Calculated properties

1. Ge3Se2Te (P21/m): WC (remark: doubtful: it includes the strain energy of another functional's geometry) formation energy from the elements -0.19 eV per atom
2. trigonal Mg1 S4 Se2 Zn5 (P3m1, no. 156): PET-OMat-S (machine-learned potential) elastic stiffness constant C44 22.67 GPa, VRH Poisson's ratio 0.303, longitudinal wave speed cL in a polycrystal 4.926 km s⁻¹, speed of sound (shear waves, polycrystal) 2.619 km s⁻¹, elastic-constant Debye temperature TD 311.9 K
3. PbSiO3 (Pm-3m), -1.5% biaxial strain in the (001) plane: LC-ωPBE theoretical band gap 8.03 eV
4. orthorhombic O3 Sr1 (Aea2, no. 41), sheared by +4.5% between the [100] and [010] axes: r²SCAN static relative permittivity 9.0